DFT results

We ran DFT (r2SCAN) on AlB2 (P6/mmm, No. 191) (at 600 K) (remark: metallic, and in good metals electrons carry most of the heat; by r2SCAN, their part is 180 W/(m K) at 300 K; the lattice part leaves out scattering by electrons, so may be too high) and found that its phonon thermal conductivity is 19 W/mK, its κ_L (isotopically pure) is 20 W/mK, its lattice thermal conductivity at a grain size of 100 nm is 16 W/mK, its thermal diffusivity α (lattice only) is 4.5 mm²/s, its C_V per unit volume is 4.25 MJ/(m³ K) and its heat-capacity-weighted anharmonic phonon linewidth as a percentage of frequency is 3.1.

We ran DFT (r2SCAN) on Sc6WO12 (R-3, No. 148) (at 600 K) and found that its phonon thermal conductivity is 3.4 W/mK, its κ_L (isotopically pure) is 3.4 W/mK, its lattice thermal conductivity at a grain size of 100 nm is 2.8 W/mK, its thermal diffusivity α (lattice only) is 0.99 mm²/s, its C_V per unit volume is 3.37 MJ/(m³ K) and its heat-capacity-weighted anharmonic phonon linewidth as a percentage of frequency is 6.0.